Calculated properties

MS0 run on Zr3NbC2N2 (space group P-6m2), Sb substituting for Nb, 1 in 4 finished: density of states within about 0.4 eV of the Fermi level = 0.316 states/eV per atom
AM05 run on trigonal Zr6CoAs2 (space group P31m) finished: density of states within about 0.4 eV of the Fermi level = 0.870 states/eV per atom
DFT (LDA) run on C15 YbNi2 finished: density of states within about 0.4 eV of the Fermi level = 0.702 states/eV per atom
HISS run on cubic Zr6InAl (space group Pm-3), neutral aluminum antisite on the indium site, 32-atom simulation cell finished: density of states within about 0.4 eV of the Fermi level = 0.898 states/eV per atom
DFT-r2SCAN run on tetragonal MnPtCu2 (space group P4/mmm) finished: density of states within about 0.4 eV of the Fermi level = 0.256 states/eV per atom, spin polarisation near the Fermi level = -13.07 %, largest spin moment on one atom = 4.171 μB
DFT-r2SCAN run on epsilon-Ti2N (space group P42/mnm), Hf substituting for Ti, 25% Hf finished: density of states within about 0.4 eV of the Fermi level = 0.461 states/eV per atom
DFT-r2SCAN run on 6H-BaRuO3 (space group P63/mmc), lutetium-for-barium substitution (site 2 of 2), on 1 of 6 sublattice sites finished: density of states within about 0.4 eV of the Fermi level = 0.630 states/eV per atom
DFT-HSE06 run on La3Ag4Sn2Ge2 (space group C2/m), In substituting for Sn, 1 in 6 finished: density of states within about 0.4 eV of the Fermi level = 0.261 states/eV per atom
DFT-HSE06 run on orthorhombic Ba6Au2Al (space group Fmmm), neutral vacancy on the barium sublattice (9-fold site), 27-atom simulation cell finished: density of states within about 0.4 eV of the Fermi level = 0.755 states/eV per atom
DFT-PBEsol run on tetragonal NbFeRh6 (space group P4/mmm), neutral vacancy on the rhodium sublattice (site 2 of 2), 32-atom simulation cell finished: density of states within about 0.4 eV of the Fermi level = 0.913 states/eV per atom, spin polarisation near the Fermi level = 6.41 %, net spin moment of the cell = 14.24 μB, largest spin moment on one atom = 3.062 μB
DFT-r2SCAN run on triclinic Ti2Ta2C3 (space group P-1), tin-for-tantalum substitution, on 1 of 8 sublattice sites finished: density of states within about 0.4 eV of the Fermi level = 0.326 states/eV per atom
OFR2 run on tetragonal Sr2Rh4ZnSn3 (space group P-4m2) finished: density of states within about 0.4 eV of the Fermi level = 0.485 states/eV per atom